First-principles data

1. AgHfVO5 (space group C2/c), holes: r2SCAN + spin-orbit coupling (remark: The holes are so heavy that they may hop rather than move in bands, which the calculation assumes) Seebeck coefficient at 300 K (doping 1e+18 per cm³) 765 μV/K, Seebeck coefficient at 300 K (doping 1e+19 per cm³) 567 μV/K, Seebeck coefficient at 300 K (doping 1e+20 per cm³) 368 μV/K, Seebeck coefficient at 300 K (doping 1e+21 per cm³) 168 μV/K
2. Cr4InNiSe8 (space group F-43m): r2SCAN mean phonon frequency (Ni) 144 cm-1, mean phonon frequency (In) 131 cm-1, mean phonon frequency (Cr) 217 cm-1, mean phonon frequency (Se) 160 cm-1
3. CoCu2SiS4 (space group Pmn21): r2SCAN calculated non-polar reference's band gap 0.46 eV
4. AuY2 (space group Pnma): PBEsol + spin-orbit coupling superconducting temperature at other mu star (0.10) 0.84 K, superconducting temperature at other mu star (0.16) 0.19 K